Relaxed structures from a DFT study of these cases:
- N on Si's site with added H near the interface of SiO2 on Si(001) (model 3)
- N on Si's site near the interface of SiO2 on Si(001) (model 3)

They can include metastable forms and reference structures, such as a clean host or a free molecule. Learned potentials proposed many of the starting structures, and made any amorphous part.

A periodic cell (H6NO69Si132, charge +1), relaxed in HSE06:
208
Lattice="10.8886 0 0 0 10.8886 0 0.5359 0.1607 30.0152" pbc="T T T"
O 2.815 8.157 0.173
O 8.316 2.682 0.265
Si 1.663 7.071 0.626
Si 3.926 9.285 0.636
Si 1.283 1.23 0.717
Si 4.388 4.092 0.668
Si 9.141 9.067 0.74
Si 7.241 1.548 0.787
Si 9.442 3.733 0.847
Si 7.459 7.341 0.77
Si 2.813 5.386 1.869
Si 5.578 8.171 1.928
Si 8.326 5.481 1.963
Si 0.085 8.175 1.969
Si 2.821 10.877 1.978
Si 5.668 2.741 2.067
Si 8.293 10.809 2.084
Si 0.047 2.566 2.175
Si 4.223 1.342 3.319
Si 1.484 4.042 3.311
Si 4.225 6.731 3.252
Si 1.452 9.524 3.344
Si 6.987 4.128 3.39
Si 9.714 6.748 3.363
Si 6.836 9.524 3.386
Si 9.628 1.217 3.505
Si 2.851 8.108 4.616
Si 2.851 2.694 4.668
Si 8.291 2.689 4.733
Si 0.157 5.384 4.714
Si 5.557 5.43 4.696
Si 8.268 8.118 4.656
Si 5.527 10.881 4.74
Si 0.139 10.8 4.798
Si 4.208 4.051 6.032
Si 1.518 6.763 6.029
Si 6.923 6.775 6.049
Si 4.175 9.466 6.032
Si 1.501 1.33 6.056
Si 6.912 1.341 6.074
Si 9.678 4.023 6.065
Si 9.617 9.44 6.064
Si 0.135 2.663 7.422
Si 5.557 2.703 7.397
Si 2.861 5.405 7.396
Si 8.286 5.384 7.379
Si 5.553 8.128 7.401
Si 11.002 8.089 7.374
Si 2.833 10.832 7.388
Si 8.277 10.835 7.4
Si 4.202 1.319 8.71
Si 1.511 4.027 8.745
Si 9.656 6.727 8.725
Si 1.45 9.47 8.72
Si 9.643 1.294 8.761
Si 6.931 4.038 8.755
Si 4.207 6.761 8.775
Si 6.917 9.479 8.76
Si 2.875 2.663 10.089
Si 8.272 2.65 10.107
Si 5.584 5.394 10.116
Si 11.02 5.375 10.065
Si 2.794 8.127 10.087
Si 8.286 8.07 10.072
Si 11.002 10.81 10.103
Si 5.547 10.876 10.066
Si 1.506 1.292 11.42
Si 9.664 4.024 11.411
Si 1.463 6.721 11.442
Si 9.639 9.417 11.428
Si 4.156 9.538 11.383
Si 6.879 1.31 11.472
Si 4.243 4.005 11.46
Si 6.946 6.742 11.481
Si 11.068 2.684 12.725
Si 5.519 8.192 12.68
Si 8.203 10.726 12.727
Si 8.325 5.329 12.816
Si 2.879 5.384 12.758
Si 10.937 8.016 12.809
Si 2.868 10.891 12.834
Si 5.567 2.676 12.897
Si 9.555 1.307 13.912
Si 4.27 6.789 14.037
Si 1.524 4.039 14.115
Si 1.582 9.287 14.055
Si 6.989 4.014 14.249
Si 6.805 9.463 14.155
Si 4.189 1.351 14.306
Si 9.585 6.694 14.258
Si 11.125 10.883 14.948
Si 5.967 5.852 15.382
Si 7.743 7.699 15.415
Si 8.379 2.504 15.521
Si 11.065 5.33 15.517
Si 2.941 8.055 15.514
Si 3.054 2.996 15.592
Si 5.537 10.845 15.64
O 0.717 0.55 16.351
Si 10.067 3.59 16.717
Si 4.324 4.708 16.703
Si 1.78 6.49 16.813
Si 4.306 9.315 16.945
Si 7.211 0.999 16.97
O 2.287 2.446 16.974
Si 0.759 1.947 17.232
O 3.061 5.579 17.304
Si 8.236 8.805 17.465
O 7.926 10.445 17.457
H 3.362 10.113 17.781
O 5.019 3.899 17.915
O 9.809 8.698 17.888
H 9.573 4.006 18.047
O 1.025 7.082 18.127
O 6.939 2.132 18.156
N 7.257 7.818 18.557
O 0.364 1.399 18.676
Si 5.659 8.474 18.729
Si 6.335 3.542 18.772
O 7.285 4.891 18.755
Si 10.564 7.6 18.838
O 9.484 6.393 18.998
Si 7.882 6.331 19.303
O 5.787 9.976 19.363
O 4.895 7.514 19.793
Si 10.917 1.351 20.248
O 11.007 8.264 20.233
O 5.85 3.232 20.268
O 9.315 1.288 20.564
O 4.598 0.939 20.836
O 0.66 2.695 20.832
O 0.656 10.847 20.799
O 7.72 6.359 20.903
Si 5.563 10.548 20.86
O 3.274 3.16 20.956
Si 4.724 2.514 21.188
Si 10.856 9.467 21.302
O 6.991 0.15 21.41
Si 4.614 7.764 21.382
O 1.577 5.056 21.548
O 9.266 9.739 21.494
Si 8.568 0.305 21.636
Si 1.829 3.44 21.647
O 3.087 7.33 21.651
O 4.893 9.334 21.705
O 5.598 6.862 22.281
Si 7.075 6.212 22.374
Si 2.362 6.133 22.463
O 5.24 2.682 22.704
O 0.644 9.082 22.693
O 7.029 4.653 22.799
O 8.793 0.884 23.115
O 1.71 2.823 23.124
O 3.514 5.273 23.198
O 7.907 7.049 23.468
O 1.398 6.761 23.583
Si 6.225 3.535 23.655
H 2.122 3.247 23.883
Si 0.715 8.16 24.009
O 7.199 2.513 24.424
Si 8.089 1.168 24.535
O 10.147 7.83 24.566
Si 3.936 5.095 24.739
O 5.339 4.314 24.758
Si 8.687 7.265 24.864
O 7.178 10.77 24.951
O 1.551 8.923 25.137
O 2.743 4.177 25.347
O 4.056 6.536 25.427
O 9.288 1.427 25.579
O 8.77 5.824 25.606
O 7.976 8.374 25.803
O 5.448 8.796 25.769
Si 6.877 9.547 25.979
H 2.985 10.741 26.11
O 0.733 2.668 26.183
Si 4.538 7.653 26.489
Si 2.221 9.543 26.468
Si 2.002 3.55 26.64
Si 10.139 2.218 26.688
O 9.351 3.594 27.046
Si 8.957 5.168 27.071
O 3.232 8.406 27.074
O 3.076 2.614 27.39
O 5.234 4.164 27.474
O 1.071 9.95 27.535
O 6.895 10.202 27.46
O 1.582 4.784 27.577
O 5.38 6.842 27.622
O 5.338 1.455 27.777
O 10.136 6.009 27.818
O 10.343 1.172 27.913
O 7.564 5.327 27.858
Si 4.528 2.821 28.057
Si 5.991 5.438 28.154
Si 6.113 0.239 28.522
Si 0.569 5.497 28.603
Si 11.014 10.736 28.579
O 9.914 9.702 29.183
O 1.386 6.683 29.325
O 5.066 10.189 29.324
H 7.714 7.261 29.355
O 7.178 0.921 29.513
O 4.38 3.103 29.644
H 2.358 2.32 29.743
O 10.953 4.391 29.658
O 5.76 5.333 29.76
O 0.951 0.282 29.896

A periodic cell (H6NO69Si132, net moment 1 μB), relaxed in HSE06:
208
Lattice="10.8886 0 0 0 10.8886 0 0.5359 0.1607 30.0152" pbc="T T T"
O 2.82 8.182 0.174
O 8.32 2.704 0.273
Si 1.668 7.097 0.637
Si 3.932 9.308 0.642
Si 1.29 1.262 0.73
Si 4.402 4.113 0.683
Si 7.248 1.571 0.805
Si 7.466 7.366 0.781
Si 9.149 9.092 0.752
Si 9.443 3.758 0.862
Si 2.819 5.408 1.875
Si 5.583 8.195 1.937
Si 2.827 0.012 1.985
Si 8.33 5.505 1.976
Si 0.093 8.199 1.981
Si 5.676 2.763 2.085
Si 8.3 10.832 2.097
Si 0.05 2.592 2.187
Si 4.228 1.363 3.331
Si 1.49 4.066 3.321
Si 4.23 6.753 3.261
Si 6.994 4.152 3.406
Si 9.72 6.771 3.374
Si 1.46 9.548 3.354
Si 6.842 9.547 3.397
Si 9.634 1.241 3.518
Si 2.857 8.129 4.627
Si 2.855 2.716 4.678
Si 8.296 2.711 4.748
Si 0.162 5.406 4.725
Si 5.561 5.453 4.708
Si 8.274 8.141 4.667
Si 0.145 10.823 4.808
Si 5.532 10.902 4.752
Si 4.212 4.072 6.043
Si 1.522 6.785 6.042
Si 4.179 9.487 6.044
Si 1.506 1.353 6.067
Si 6.917 1.361 6.086
Si 9.684 4.045 6.078
Si 6.929 6.798 6.059
Si 9.625 9.463 6.074
Si 0.14 2.683 7.435
Si 5.559 2.722 7.409
Si 2.864 5.424 7.408
Si 8.291 5.407 7.389
Si 5.559 8.149 7.411
Si 11.006 8.11 7.388
Si 2.835 10.852 7.4
Si 8.284 10.855 7.411
Si 4.203 1.338 8.722
Si 9.66 6.747 8.739
Si 1.453 9.492 8.735
Si 9.651 1.312 8.774
Si 1.512 4.048 8.759
Si 6.937 4.058 8.762
Si 4.211 6.782 8.782
Si 6.925 9.499 8.77
Si 2.867 2.674 10.102
Si 8.279 2.674 10.113
Si 5.587 5.413 10.122
Si 11.021 5.395 10.082
Si 2.804 8.149 10.096
Si 8.293 8.094 10.085
Si 11.003 10.826 10.123
Si 5.553 10.893 10.072
Si 1.507 1.304 11.444
Si 9.675 4.032 11.427
Si 4.161 9.562 11.393
Si 6.891 1.327 11.469
Si 4.241 4.022 11.459
Si 1.464 6.753 11.45
Si 6.95 6.759 11.488
Si 9.639 9.432 11.454
Si 5.522 8.209 12.684
Si 8.218 10.769 12.744
Si 11.042 2.67 12.753
Si 8.331 5.346 12.82
Si 2.878 5.404 12.754
Si 10.969 8.058 12.838
Si 2.857 10.881 12.849
Si 5.574 2.694 12.885
Si 9.614 1.26 13.972
Si 4.26 6.811 14.035
Si 1.516 4.05 14.092
Si 1.523 9.402 14.114
Si 6.817 9.485 14.149
Si 6.982 4.03 14.242
Si 4.195 1.359 14.274
Si 9.595 6.718 14.252
Si 10.784 10.594 15.237
Si 5.952 5.863 15.378
Si 7.754 7.719 15.409
Si 8.363 2.501 15.485
Si 11.053 5.325 15.506
Si 2.898 8.077 15.481
Si 3.033 2.979 15.555
Si 5.528 10.854 15.629
O 0.532 0.441 16.538
Si 10.05 3.571 16.69
Si 4.293 4.698 16.679
Si 1.764 6.498 16.791
O 2.248 2.358 16.886
Si 4.282 9.315 16.917
Si 7.199 1.014 16.958
Si 0.719 1.901 17.22
O 3.035 5.573 17.287
Si 8.235 8.829 17.458
O 7.897 10.462 17.485
H 3.358 10.117 17.771
O 4.985 3.904 17.909
O 9.788 8.721 17.948
H 9.56 4.01 18.016
O 1.007 7.084 18.116
O 6.912 2.139 18.158
N 7.241 7.826 18.543
Si 5.64 8.477 18.699
O 0.444 1.597 18.768
Si 6.302 3.547 18.759
O 7.25 4.898 18.763
Si 10.55 7.588 18.837
O 9.464 6.382 18.981
Si 7.862 6.341 19.283
O 5.763 9.97 19.364
O 4.879 7.512 19.772
Si 10.912 1.358 20.285
O 5.81 3.239 20.26
O 11 8.211 20.256
O 9.3 1.254 20.552
O 0.64 10.814 20.75
O 4.596 0.931 20.861
O 7.721 6.379 20.892
Si 5.549 10.53 20.86
O 3.238 3.126 20.989
O 0.6 2.632 21.056
Si 4.707 2.51 21.193
Si 10.853 9.443 21.287
Si 4.598 7.75 21.357
O 6.982 10.999 21.426
O 9.266 9.713 21.507
Si 8.56 0.277 21.628
O 1.555 5.014 21.632
O 3.076 7.295 21.633
Si 1.825 3.4 21.748
O 4.863 9.319 21.702
O 5.587 6.856 22.262
Si 7.071 6.224 22.354
Si 2.363 6.121 22.485
O 5.24 2.697 22.705
O 0.66 9.091 22.686
O 7.038 4.664 22.784
O 8.795 0.871 23.105
O 1.812 2.805 23.24
O 3.532 5.283 23.222
O 7.884 7.062 23.467
Si 6.237 3.548 23.642
O 1.421 6.778 23.609
H 2.234 3.268 23.967
Si 0.718 8.176 24.003
O 7.219 2.528 24.406
Si 8.108 1.185 24.523
O 10.142 7.838 24.539
O 5.37 4.329 24.763
Si 3.972 5.119 24.755
Si 8.682 7.28 24.851
O 7.196 10.798 24.97
O 1.53 8.945 25.147
O 2.784 4.215 25.394
O 4.102 6.565 25.428
O 9.317 1.458 25.556
O 8.771 5.843 25.602
O 7.985 8.393 25.801
O 5.46 8.833 25.797
Si 6.897 9.572 25.994
H 2.988 10.752 26.105
O 0.751 2.704 26.202
Si 4.554 7.68 26.503
Si 2.22 9.559 26.469
Si 10.152 2.243 26.682
Si 2.023 3.577 26.667
O 9.353 3.614 27.04
Si 8.965 5.189 27.066
O 3.232 8.419 27.07
O 3.091 2.628 27.412
O 5.244 4.186 27.484
O 1.081 9.973 27.545
O 6.923 10.223 27.477
O 1.603 4.806 27.609
O 5.388 6.867 27.64
O 5.358 1.475 27.781
O 10.151 6.027 27.806
O 10.343 1.188 27.902
O 7.574 5.352 27.86
Si 4.546 2.839 28.07
Si 6.002 5.46 28.165
Si 6.128 0.258 28.533
Si 0.573 5.522 28.616
Si 11.02 10.763 28.584
O 9.924 9.729 29.192
O 1.38 6.715 29.335
O 5.074 10.208 29.325
H 7.724 7.285 29.364
O 7.184 0.944 29.529
O 4.404 3.119 29.656
O 10.945 4.42 29.664
H 2.371 2.359 29.765
O 5.776 5.351 29.77
O 0.959 0.325 29.892

A periodic cell (H6NO69Si132, charge -1), relaxed in HSE06:
208
Lattice="10.8886 0 0 0 10.8886 0 0.5359 0.1607 30.0152" pbc="T T T"
O 2.826 8.192 0.167
O 8.325 2.713 0.269
Si 1.675 7.107 0.635
Si 3.939 9.318 0.639
Si 1.297 1.278 0.731
Si 4.414 4.121 0.678
Si 9.159 9.104 0.75
Si 7.255 1.58 0.806
Si 7.473 7.378 0.781
Si 9.444 3.769 0.863
Si 2.827 5.416 1.869
Si 5.588 8.205 1.936
Si 2.832 0.022 1.983
Si 8.333 5.516 1.979
Si 0.1 8.207 1.981
Si 5.682 2.771 2.085
Si 8.307 10.841 2.097
Si 0.052 2.602 2.187
Si 4.232 1.372 3.331
Si 1.496 4.076 3.319
Si 4.235 6.762 3.261
Si 6.997 4.161 3.409
Si 9.725 6.781 3.375
Si 1.465 9.557 3.356
Si 6.848 9.556 3.398
Si 9.638 1.25 3.52
Si 2.86 8.136 4.629
Si 2.859 2.724 4.679
Si 0.167 5.415 4.726
Si 5.563 5.462 4.711
Si 8.279 8.152 4.669
Si 8.298 2.719 4.751
Si 0.148 10.831 4.811
Si 5.535 10.911 4.754
Si 4.213 4.08 6.047
Si 1.525 6.793 6.046
Si 4.183 9.495 6.046
Si 1.509 1.363 6.069
Si 6.919 1.369 6.091
Si 9.687 4.053 6.08
Si 6.934 6.808 6.06
Si 9.629 9.472 6.081
Si 0.142 2.692 7.439
Si 5.559 2.728 7.414
Si 2.864 5.43 7.415
Si 8.295 5.417 7.39
Si 11.009 8.117 7.396
Si 5.563 8.158 7.413
Si 2.835 10.859 7.402
Si 8.285 10.863 7.418
Si 4.202 1.343 8.727
Si 9.66 6.754 8.747
Si 1.456 9.5 8.743
Si 9.655 1.319 8.778
Si 1.509 4.058 8.769
Si 6.939 4.069 8.762
Si 4.214 6.79 8.784
Si 6.924 9.506 8.778
Si 2.861 2.675 10.107
Si 8.283 2.687 10.11
Si 5.588 5.421 10.124
Si 11.018 5.404 10.099
Si 8.293 8.101 10.093
Si 2.812 8.156 10.102
Si 11.002 10.83 10.132
Si 5.545 10.894 10.081
Si 9.672 4.034 11.442
Si 4.157 9.565 11.415
Si 1.505 1.307 11.456
Si 6.896 1.335 11.457
Si 4.237 4.029 11.455
Si 1.463 6.774 11.46
Si 6.948 6.766 11.495
Si 9.638 9.435 11.465
Si 5.524 8.212 12.705
Si 8.227 10.796 12.74
Si 11.016 2.649 12.768
Si 2.874 5.412 12.752
Si 8.325 5.354 12.831
Si 5.577 2.699 12.868
Si 10.99 8.09 12.86
Si 2.826 10.858 12.87
Si 9.664 1.192 14.014
Si 4.249 6.811 14.043
Si 1.508 4.043 14.074
Si 6.842 9.502 14.146
Si 4.199 1.352 14.24
Si 6.964 4.032 14.238
Si 9.61 6.73 14.245
Si 1.434 9.491 14.199
Si 8.358 2.486 15.438
Si 5.927 5.851 15.397
Si 7.814 7.768 15.412
Si 10.486 10.36 15.413
Si 2.995 2.924 15.528
Si 11.044 5.311 15.497
Si 2.861 8.092 15.453
Si 5.529 10.858 15.615
O 11.137 0.332 16.69
Si 10.031 3.544 16.663
Si 4.25 4.658 16.66
O 2.17 2.174 16.758
Si 1.748 6.499 16.775
Si 7.198 1.028 16.944
Si 4.272 9.306 16.884
Si 0.639 1.808 17.19
O 3.001 5.55 17.27
Si 8.286 8.882 17.442
O 7.874 10.495 17.535
H 3.365 10.11 17.757
O 4.943 3.896 17.919
H 9.536 3.992 17.986
O 6.899 2.159 18.143
O 0.998 7.083 18.111
O 9.788 8.762 18.074
N 7.254 7.843 18.512
Si 6.281 3.558 18.74
Si 5.649 8.476 18.653
O 0.514 1.701 18.796
O 7.22 4.915 18.751
Si 10.553 7.57 18.862
O 9.461 6.366 18.968
Si 7.853 6.358 19.247
O 5.745 9.963 19.344
O 4.894 7.502 19.737
Si 10.934 1.338 20.267
O 5.807 3.242 20.253
O 11.023 8.133 20.31
O 9.317 1.221 20.524
O 0.65 10.769 20.679
Si 5.556 10.508 20.841
O 4.617 0.92 20.874
O 7.724 6.393 20.868
O 3.237 3.096 20.998
Si 4.718 2.501 21.185
O 0.599 2.555 21.151
Si 4.601 7.733 21.315
Si 10.876 9.418 21.273
O 6.997 10.956 21.409
O 9.292 9.693 21.517
Si 8.575 0.253 21.602
O 3.08 7.26 21.591
O 1.552 4.97 21.654
O 4.859 9.299 21.682
Si 1.833 3.356 21.777
O 5.583 6.843 22.239
Si 7.074 6.229 22.322
Si 2.367 6.103 22.462
O 5.254 2.701 22.7
O 0.694 9.123 22.687
O 7.056 4.67 22.767
O 8.795 0.87 23.077
O 3.541 5.285 23.218
O 1.867 2.786 23.282
O 7.874 7.069 23.451
Si 6.254 3.558 23.624
O 1.432 6.783 23.582
H 2.298 3.275 23.985
Si 0.731 8.178 23.981
O 7.239 2.54 24.394
Si 8.127 1.195 24.498
O 10.147 7.838 24.5
Si 3.995 5.134 24.744
O 5.391 4.34 24.751
Si 8.687 7.288 24.823
O 7.216 10.814 24.969
O 1.53 8.922 25.154
O 2.81 4.243 25.408
O 4.13 6.583 25.411
O 9.345 1.472 25.522
O 8.779 5.855 25.585
O 8.004 8.405 25.782
O 5.48 8.849 25.795
Si 6.919 9.585 25.986
H 2.987 10.748 26.079
O 0.771 2.72 26.199
Si 4.575 7.692 26.494
Si 2.227 9.555 26.46
Si 10.168 2.252 26.66
Si 2.044 3.589 26.668
O 9.364 3.621 27.017
Si 8.979 5.198 27.047
O 3.25 8.427 27.064
O 3.111 2.631 27.404
O 5.266 4.19 27.474
O 1.094 9.977 27.54
O 6.945 10.229 27.474
O 1.624 4.806 27.625
O 5.405 6.872 27.63
O 5.376 1.478 27.772
O 7.593 5.361 27.848
O 10.172 6.032 27.782
O 10.351 1.192 27.876
Si 4.567 2.843 28.062
Si 6.021 5.466 28.157
Si 6.144 0.262 28.53
Si 0.582 5.531 28.614
Si 11.031 10.774 28.574
O 9.937 9.743 29.188
O 1.383 6.728 29.331
O 5.087 10.211 29.317
H 7.733 7.295 29.363
O 7.195 0.952 29.526
O 4.423 3.126 29.646
O 10.939 4.435 29.659
H 2.385 2.384 29.777
O 5.791 5.356 29.76
O 0.973 0.351 29.872

A periodic cell (H6NO69Si132, charge -1), relaxed in HSE06:
208
Lattice="10.8886 0 0 0 10.8886 0 0.5359 0.1607 30.0152" pbc="T T T"
O 2.815 8.188 0.18
O 8.311 2.706 0.277
Si 1.663 7.097 0.637
Si 3.933 9.312 0.648
Si 1.295 1.28 0.735
Si 4.407 4.114 0.658
Si 7.243 1.565 0.805
Si 7.463 7.382 0.796
Si 9.152 9.109 0.761
Si 9.429 3.772 0.856
Si 2.822 5.408 1.873
Si 2.822 0.019 1.995
Si 8.32 5.515 1.992
Si 0.088 8.2 1.991
Si 5.577 8.204 1.959
Si 5.665 2.765 2.082
Si 8.293 10.839 2.117
Si 0.038 2.604 2.188
Si 4.216 1.375 3.349
Si 1.483 4.075 3.333
Si 4.219 6.758 3.279
Si 6.975 4.159 3.417
Si 9.707 6.783 3.397
Si 1.449 9.556 3.369
Si 6.834 9.556 3.426
Si 9.624 1.258 3.534
Si 2.842 8.138 4.649
Si 2.841 2.725 4.707
Si 0.152 5.415 4.748
Si 5.545 5.458 4.734
Si 8.262 8.15 4.706
Si 5.518 0.026 4.78
Si 8.279 2.724 4.768
Si 0.13 10.833 4.83
Si 1.486 1.361 6.102
Si 6.901 1.379 6.117
Si 4.194 4.084 6.081
Si 9.665 4.057 6.106
Si 1.505 6.799 6.073
Si 6.908 6.803 6.098
Si 4.159 9.499 6.074
Si 9.611 9.48 6.117
Si 8.273 5.412 7.433
Si 10.994 8.123 7.435
Si 2.814 10.86 7.444
Si 5.542 2.733 7.453
Si 11.002 2.691 7.472
Si 2.842 5.44 7.45
Si 5.532 8.161 7.45
Si 8.262 10.878 7.456
Si 4.182 1.349 8.768
Si 9.625 1.331 8.837
Si 1.48 4.064 8.797
Si 6.919 4.064 8.821
Si 4.181 6.801 8.837
Si 9.636 6.762 8.785
Si 1.437 9.503 8.8
Si 6.891 9.522 8.809
Si 2.84 2.693 10.137
Si 10.989 5.401 10.137
Si 8.266 8.126 10.119
Si 5.517 10.901 10.139
Si 8.252 2.683 10.201
Si 5.569 5.436 10.169
Si 2.782 8.163 10.184
Si 10.973 10.834 10.188
Si 1.486 1.326 11.488
Si 4.212 4.044 11.493
Si 9.641 4.065 11.519
Si 1.412 6.761 11.522
Si 6.929 6.802 11.527
Si 9.597 9.442 11.525
Si 4.145 9.577 11.501
Si 6.861 1.311 11.557
Si 11.014 2.669 12.815
Si 2.851 5.419 12.803
Si 5.537 8.228 12.788
Si 5.529 2.712 12.926
Si 8.302 5.436 12.892
Si 10.87 8.025 12.922
Si 8.157 10.726 12.863
Si 2.799 10.899 12.93
Si 9.576 1.256 14.028
Si 1.493 4.064 14.141
Si 4.229 6.833 14.09
Si 1.404 9.415 14.148
Si 6.91 4.123 14.237
Si 4.164 1.385 14.339
Si 9.452 6.795 14.45
Si 6.834 9.389 14.36
Si 8.346 2.659 15.425
Si 10.698 10.586 15.378
Si 11.04 5.387 15.521
Si 5.913 5.906 15.458
Si 2.858 8.145 15.488
Si 3.031 3.034 15.619
Si 5.549 10.904 15.665
Si 7.679 7.746 16.069
O 0.762 0.575 16.384
Si 10.066 3.618 16.69
Si 4.285 4.746 16.701
Si 1.764 6.548 16.804
Si 9.095 9.519 16.844
Si 7.253 1.185 16.875
Si 4.26 9.383 16.912
O 2.279 2.514 17.016
Si 0.757 1.963 17.202
O 3.025 5.623 17.309
O 8.268 10.871 17.36
H 3.377 10.139 17.852
O 4.971 3.971 17.952
H 9.596 4.012 18.037
N 7.073 7.458 17.998
O 1.02 7.157 18.12
O 9.989 9.021 18.138
O 6.87 2.152 18.152
Si 5.712 8.367 18.484
O 0.38 1.532 18.704
Si 6.308 3.56 18.737
O 7.384 4.778 18.7
O 9.453 6.509 18.837
Si 10.572 7.686 18.846
Si 7.841 6.318 19.052
O 6.062 9.792 19.269
O 4.91 7.482 19.623
Si 10.917 1.298 20.233
O 5.834 3.285 20.252
O 11.026 8.114 20.346
O 9.316 1.2 20.549
O 4.749 0.886 20.621
O 7.652 6.454 20.684
Si 5.66 10.446 20.689
O 0.665 10.761 20.696
O 0.632 2.565 21.002
O 3.267 2.986 20.963
Si 4.768 2.431 21.106
Si 4.601 7.733 21.189
Si 10.9 9.408 21.297
O 7.019 10.91 21.423
O 1.615 4.945 21.537
O 3.086 7.253 21.496
O 4.837 9.309 21.516
O 9.318 9.668 21.548
Si 8.591 0.22 21.623
Si 1.858 3.329 21.69
O 5.581 6.873 22.146
Si 7.06 6.228 22.17
Si 2.387 6.09 22.37
O 5.289 2.592 22.637
O 7.004 4.662 22.617
O 0.735 9.134 22.707
O 8.812 0.835 23.096
O 1.81 2.792 23.207
O 3.549 5.284 23.155
O 7.892 7.007 23.33
Si 6.256 3.539 23.52
O 1.43 6.747 23.488
H 2.231 3.275 23.92
Si 0.731 8.123 23.952
O 7.279 2.579 24.32
O 10.135 7.774 24.422
Si 8.119 1.21 24.488
O 5.383 4.306 24.656
Si 3.998 5.119 24.682
Si 8.658 7.259 24.726
O 7.172 10.86 24.976
O 1.498 8.804 25.182
O 2.805 4.244 25.364
O 4.151 6.559 25.371
O 9.328 1.474 25.529
O 8.732 5.856 25.551
O 7.975 8.413 25.649
O 5.459 8.846 25.778
Si 6.9 9.586 25.947
H 2.951 10.68 26.031
O 0.78 2.717 26.176
Si 4.576 7.665 26.466
Si 2.206 9.491 26.454
Si 10.176 2.255 26.646
Si 2.057 3.588 26.636
O 9.378 3.63 26.994
Si 8.983 5.207 27.01
O 3.249 8.381 27.059
O 3.134 2.631 27.361
O 5.311 4.161 27.447
O 1.089 9.944 27.541
O 6.943 10.189 27.459
O 1.635 4.787 27.619
O 5.416 6.847 27.596
O 10.194 6.037 27.723
O 5.381 1.45 27.77
O 10.371 1.191 27.862
O 7.617 5.366 27.852
Si 4.585 2.828 28.036
Si 6.038 5.449 28.137
Si 6.154 0.231 28.521
Si 0.58 5.525 28.589
Si 11.038 10.77 28.568
O 9.936 9.758 29.203
O 1.379 6.714 29.329
O 5.096 10.191 29.325
H 7.715 7.299 29.38
O 7.203 0.925 29.52
O 4.423 3.124 29.618
O 10.9 4.446 29.637
O 5.786 5.347 29.739
H 2.391 2.397 29.796
O 0.992 0.353 29.857
